In the lab, unstrained P (black phosphorus, Cmce) shows a band gap of 0.3 eV (direct). We ran revPBE0 on orthorhombic P [Amm2, orthorhombic] ((001) biaxial strain, ε∥ = +2%, ε⊥ = 0) and found that its calculated smallest direct gap is 2.475 eV.
When orthorhombic W5Ru [Cmmm, orthorhombic] is calculated with DFT (r2SCAN), the density is 18.09 g/cm³, the mean distance to the nearest neighbour is 2.710 Å, the lattice constant a is 4.459 Å, the lattice constant b is 9.432 Å, the lattice constant c is 4.453 Å and the mean distance from the Ru site to its 14 nearest neighbours is 2.912 Å.